DFT results

Compound, Space group, Method, ΔE_f [eV/atom]
PmBr2F, R3m, r²SCAN+rVV10, -2.98
Y8Sn3AsTe4, R-3m, r²SCAN+rVV10, -1.41
Pt5Ge2, P4/mmm, r2SCAN meta-GGA, -0.31
K2CeNpTe4, P2/m, r²SCAN+rVV10, -1.55
RbEu3F10, Fm-3m, r2SCAN meta-GGA, -3.87
Cs2NbSBr5, I4mm, r²SCAN+rVV10, -1.55
LiAcNH, P4/nmm, r2SCAN meta-GGA, -0.92
C8H16N2O8S2, P-1, r²SCAN+rVV10, -0.61
Cs2RbH3, I4/mmm, r²SCAN+rVV10, -0.28
Sn2(OH)2Cl6·5H2O, C2/c, r²SCAN+rVV10, -1.19
La3AuGe, P-1, r2SCAN meta-GGA, -0.74
Mg14NiAlO16, P4/mmm, r²SCAN+U, -2.89
Ba2ErInS5, Cmc21, r²SCAN+rVV10, -2.05
Na3Ac2NpTe6, C2/m, r²SCAN+rVV10, -1.54
C6H12F6N2OSi, P2_1, r²SCAN+rVV10, -1.10
Ba2ZnGe2, C2/m, r2SCAN meta-GGA, -0.57
LaZnSn, P6_3/mmc, r2SCAN meta-GGA, -0.77
CaVRu2, P4/mmm, r2SCAN meta-GGA, -0.04
Y2CuZn4Al3, P-4m2, r2SCAN meta-GGA, -0.38
Fr2LiMoBr6, Fm-3m, r²SCAN+U+rVV10, -1.55
Sr2Pt2Au, C2/c, r2SCAN meta-GGA, -0.86
MnRh2Pt, I-4m2, r2SCAN meta-GGA, -0.33
Ca3ScHf2As6, C2/m, r2SCAN meta-GGA, -1.37
PtSnF6, C2/m, r²SCAN+rVV10, -2.04